BaP2O6 (P-31m); LDA; m_e*: 0.61 mₑ
ordered Ga2Se1.5S0.5Te (Cm); PBEsol; m_e*: 0.33 mₑ
ordered Zn0.5Cd0.5Se0.25Te0.75 (Amm2); GLLB-SC; m_e*: 0.09 mₑ
Cl6Cs2NaRh (P-3m1); HSE06 (remark: doubtful); m_e*: 1.65 mₑ